DFT results

r2SCAN+rVV10 predicts that a surface Al atom (bonded to 4 O; 2.4 Å below the adsorbate-free surface's top heavy atom) beside reacted HfCl4 (split into Cl3Hf (on Al and O) and Cl (on Al)) on clean amorphous Al₂O₃ (0.90 nm⁻² coverage) (remark: one small patch, and a learned potential made the glass; other products may be lower) has a distance from Al to its nearest bonded O neighbour of 1.73 Å and a longest Al–O bond of 1.80 Å.